Calculated properties

formula, symmetry, functional, remark, energy relative to the composition-weighted average of MgHfPt2Sb2 and MgHfPt2As2 in their I-42d forms [meV atom⁻¹]
Pt2HfMgSbAs, #43, HSE06 hybrid DFT, doubtful: it includes the strain energy of another functional's geometry, 16.49